Calculated properties

gas-phase DEA reaction C3F6 + e⁻ → CF2CFCF2 + F⁻, parent molecule: hexafluoropropene by CCSD(T)//ωB97X-D3(BJ) (remark: not checked against measurements) -> 0 K thermochemical limit for the reaction 1.77 eV
InGaZnO4 in the amorphous state, interstitial H (charge 0; as H on metal; nearest metals Zn at 1.7 Å, Ga at 2.2 Å, Zn at 2.8 Å, Ga at 2.8 Å and Ga at 3.0 Å) by LAK on r²SCAN geometries (remark: not checked against measurements; a learned potential made the glass; this form is never the stable one in HSE06) -> overall ESR hyperfine broadening from In, Ga and H nuclei (standard deviation σ) 15.2 mT, standard deviation of the complete electron paramagnetic resonance line shape from hyperfine coupling to all indium, gallium and hydrogen nuclei but the single largest contributor 4.4 mT, spin PR (fraction of the ~170-atom supercell) 0.032
beta-Ga2O3, substitutional Li on the Ga site (Li_{Ga}), in its lowest form at each charge by HSEsol (remark: the supercell may bias an open shell's anisotropy; not checked against measurements) -> algebraically smallest eigenvalue of P_ij, the elastic dipole tensor, in the -1 charge state with E_F at the valence-band edge (positive if the crystal expands) 0.8 eV, elastic dipole P_mid (intermediate eigenvalue, positive for outward expansion of the crystal), charge -1, E_F = VBM 1.0 eV, largest elastic dipole eigenvalue at charge -1, Fermi energy at the valence-band maximum (positive if the lattice expands) 2.7 eV
ordered In0.75Al0.25As (P-43m, cubic), substitutional Ge on the As site (Ge_{As}), an ordered alloy by HSE06 hybrid DFT (remark: not converged with the cell's size; spin-orbit coupling matters here, and is left out; not checked against measurements) -> ε(−/0) − E_v 0.14 eV, E_c − ε(−/0) 0.89 eV
normal-density amorphous SiO2 generated by bond switching, one H2 molecule, at one cell's lowest site, centred 3.09 Å from the nearest atom of the undisturbed glass, closest contact H to O 2.74 Å, at rest by r²SCAN+rVV10 (remark: the glass is a bond-switching model) -> highest harmonic frequency of the guest (host atoms fixed) 4350 cm-1, 2nd highest guest harmonic frequency in the frozen-host approximation 220 cm-1, 3rd highest harmonic frequency from the guest-only partial Hessian 190 cm-1, 4th highest harmonic normal-mode frequency of the gas species with the glass network fixed 170 cm-1
surface reaction MoCl4* + B* ⟶ MoCl3* + BCl* on the Mo(110) slab by rev-vdW-DF2 (remark: this method missed its lab check; further bonds break past the saddle) -> E_a relative to separately adsorbed reactants 0.99 eV
β-MoB by r2SCAN meta-GGA (remark: not checked against measurements) -> ballistic conductance per unit area across the (111) plane 1.04 ×10¹⁵ S/m², ballistic conductance per area, mean over all planes 1.03 ×10¹⁵ S/m²
clean RuAl(110), O atom (bonded to Mo) of intact adsorbed MoO2Cl2, coverage 1.00 per nm² by r²SCAN+rVV10 (remark: partly dissociated, with a bond stretched by over 18%; at best metastable, as a reacted form is lower) -> d(O–Mo) 1.67 angstrom, height z (z = 0 at the top heavy atom of the adsorbate-free surface) 3.2 angstrom
O in place of one Si atom in the top plane of the Si-terminated C49-TiSi2(021) surface, axes a < c < b, O relaxes off the site by r²SCAN+rVV10 on rescaled rev-vdW-DF2 geometries (remark: the same calculation in rev-vdW-DF2 missed its lab check on pure metals; the real surface would probably be partly covered by its own adatoms) -> ΔE for host + H2O(g) → host with O replacing one Si + H2(g) + Si(s) -1.24 eV, E_segr from a like site at 5.4 Å depth to this site (negative if exothermic) -2.81 eV
La/Al co-substituted Sr2TiO4 (Ruddlesden-Popper phase, 1 La replacing Sr and 1 Al replacing Ti in 4 f.u.), lowest arrangement found, stress-free, space group Pmm2 by DFT (PBEsol) (remark: not checked against measurements) -> lowest Γ-point optical phonon frequency (28-atom cell, no LO-TO splitting) 28 cm-1, max. optical phonon freq. at Γ (28-atom cell, no NAC) 840 cm-1
SrTiO3–CaZrO3 perovskite superlattice with (001) orientation, 1 and 1 cation planes in turn, stress-free, space group Pc by r²SCAN+rVV10 (remark: not checked against measurements) -> avg. bond distance for Zr 2.080 angstrom, shortest bond distance involving zirconium 2.047 angstrom, Zr effective coordination number 6, max. Zr displacement from ideal site 0.06 angstrom, max. O displacement from ideal site 0.64 angstrom
transition state of the gas-phase ligand exchange Ni(CH2CHCH2)Cp + SiH3N(CH3)2 → Ni(N(CH3)2)Cp + SiH3CH2CHCH2, triplet path by ωB97X-D3(BJ) -> bond-forming Si···C distance 2.06 angstrom, Si–C Mayer bond order (forming bond) 0.77
GaP (F-43m), in tension along [100], other stresses relaxed by HSE06 on r²SCAN geometries (remark: on a coarse k-mesh that may miss the band edges) -> band-gap energy at the highest point of the r2SCAN stress–strain curve 0.00 eV
P_Al at the Σ7 (321)[-111] STGB in CsCl-type NiAl, 1.09 solute atoms per nm² by r2SCAN meta-GGA -> closest P-Ni approach 2.24 angstrom, closest P-Al approach 2.65 angstrom, Q_Bader of solute P -0.82 e, normal expansion relative to the clean grain boundary -0.01 angstrom
pseudomorphic Rh on Fe(100) by r²SCAN+rVV10 (remark: this method missed its lab check on wetting) -> energy cost per film atom of growing monolayer 1 from strain-free bulk metal (negative when wetting is favoured) -0.43 eV, formation energy per atom of monolayer 2 relative to the unstrained bulk metal 0.51 eV, change in surface energy on adding the first monolayer, relative to the bulk metal -0.85 J/m^2, monolayer binding energy per adatom, relative to atoms in vacuum, for the first ML (> 0 if bound) 6.22 eV, energy per atom to bury the first monolayer beneath the top substrate layer 0.06 eV
hexagonal GaN, N on the Ga site (N_{Ga}), net spin 0 μB at charge +2 and 1 μB at charge +1, in a metastable form at charge +1 by HISS (remark: a lower electronic state was found; such values missed their lab check) -> energy released on relaxing charge state +2 from the equilibrium geometry of charge state +1 to its own 1.04 eV, Huang–Rhys factor in charge state +2, starting from the geometry of charge state +1 33, 1D effective phonon energy ħΩ, charge +2, +2/+1 CCD 28 meV, energy released on relaxing charge state +1 from the equilibrium geometry of charge state +2 to its own 1.00 eV, Huang–Rhys factor in charge state +1, starting from the geometry of charge state +2 37, 1D effective phonon energy ħΩ, charge +1, +2/+1 CCD 24 meV
the gas-phase reaction ZnCl(NEt2) → ZnCl(NHEt) + C2H4 by ωB97M-V//PBE0-D3(BJ) (remark: not checked against measurements) -> one-step enthalpy of the transition state relative to the reactants at 298 K 277.9 kJ mol⁻¹, single-step Gibbs free energy barrier at 298 K and 1 bar 277 kJ mol⁻¹, single-step Gibbs free energy barrier at 500 K and 1 bar 276 kJ mol⁻¹, single-step Gibbs free energy barrier at 700 K and 1 bar 274 kJ mol⁻¹
t-ZrO2:Zn (P42/nmc) with 3.12% Zn on the cation sublattice and 1.56% charge-compensating V_O on the O sublattice, stress-free, one quasi-random Zr31ZnO63 cell by HSE06 hybrid DFT (remark: the same calculation in r2SCAN+rVV10 missed its lab check) -> one third of the trace of the static dielectric tensor at fixed strain 50.8, minimum principal static dielectric constant (clamped, constant strain) 19.2, middle principal static relative permittivity at fixed strain 64.4, greatest principal value of the static relative permittivity tensor at zero strain change 69.0
SnF4(001), reaction SnCl* + F* + SiCl4(g) → SnCl2* + SiFCl3(g) at a top Sn atom (originally bonded to 6 F), 1.65 nm² cell by r²SCAN+rVV10 (remark: not checked against measurements; a state may be metastable) -> reaction energy ΔE for taking up the ligand -0.05 eV
gaseous Rh(MeCp)2, name: bis(methylcyclopentadienyl)rhodium by PBE0-D3(BJ)//ωB97X-D3(BJ) (remark: not checked against measurements) -> vertical IE 4.75 eV, adiabatic ionization energy 4.51 eV
P42/nmc-phase ZrO2 (tetragonal), clamped to the polar phase's (111) plane at +2% biaxial strain, in its own lowest orientation by DFT (PBEsol) (remark: the same calculation in r2SCAN+rVV10 missed its lab check; functionals disagree widely) -> one third of the trace of the static dielectric tensor at fixed strain 80.3, clamped out-of-plane static dielectric constant, with the fourfold axis tilted about 55° from the normal 34.2, minimum principal static dielectric constant (clamped, constant strain) 18.6, middle principal static relative permittivity at fixed strain 45.3, greatest principal value of the static relative permittivity tensor at zero strain change 177.0
clean Ru(0001), reaction [C4H11O3P]* + Ru(PhEt)(Et-chd) → [C4H11O3P]Ru(PhEt)* + Et-chd (Ru(PhEt)(Et-chd) = (1-ethyl-1,4-cyclohexadiene)(ethylbenzene)ruthenium) at a full inhibitor layer of butylphosphonic acid (bound by BuPO3H2 → PC4H10O3* + ½ H2; 5.7 per nm²), 1.57 nm² cell, gas at 10 Pa by transition-state theory on optB88-vdW//r²SCAN+rVV10 (remark: not checked against measurements; crowded by its periodic images; from a constrained structure, not a true saddle; its electronic state is in doubt; the final products' energy is unknown; the reference layer relaxed to a lower form; with estimated vibrations) -> common logarithm of the net per-site reaction rate in s⁻¹ at 150 °C, competition from other reactions ignored -71.0, common logarithm of the net per-site reaction rate in s⁻¹ at 250 °C, competition from other reactions ignored -57.5, common logarithm of the net per-site reaction rate in s⁻¹ at 350 °C, competition from other reactions ignored -48.3
bare TiN(100) vs. a-SiO2, σ(OH) = 4.1 nm⁻², initial uptake of RuO4 after the inhibitor 1,2,4-triazole (100 Pa; a full layer wherever it stays), precursor at 10 Pa by transition-state theory on rev-vdW-DF2//r²SCAN+rVV10 (no better than guessing on published processes) (remark: this method missed its lab check on sticking probabilities; first steps on ideal surfaces, not a film's selectivity; one patch of a glass that a learned potential made; the limits are for a further step that takes 1 s or no time; the slab has a lower form; this approach missed its lab check on selectivity; uptake on TiN(100) is rough) -> lower limit of log10 of the uptake rate on TiN(100) over that on SiO2 at 150 °C -6.5, lower limit of log10 of the uptake rate on TiN(100) over that on SiO2 at 250 °C -5.2, lower limit of log10 of the uptake rate on TiN(100) over that on SiO2 at 350 °C -4.3, upper bound on log10(r_TiN(100)/r_SiO2) at 150 °C 6.0, upper bound on log10(r_TiN(100)/r_SiO2) at 250 °C 7.2, upper bound on log10(r_TiN(100)/r_SiO2) at 350 °C 8.0
In-Zn-O in the amorphous phase (In:Zn at. ratio 1:1), O atom (bonded to 1 In and 3 Zn; 2.93 Å from the defect) at an O vacancy holding one H (charge -1; as H on metal; the missing O was bonded to 1 In and 3 Zn; nearest metals Zn at 1.8 Å, Zn at 2.1 Å, In at 2.2 Å, Zn at 2.4 Å and Zn at 3.3 Å) by r2SCAN meta-GGA (remark: not checked against measurements; a learned potential made the glass; it may ionize in a larger cell; metals trap two of the electrons, and in HSE06 such forms are almost never as stable as charge +1; without the cell's charged background, about 0.2 eV higher per unit of positive charge; with the core hole its sign may differ) -> initial-state O 1s binding energy relative to the average for oxygen in the defect-free film 0.09 eV, O 1s BE shift (initial state only, same atom, defective minus pristine) 0.03 eV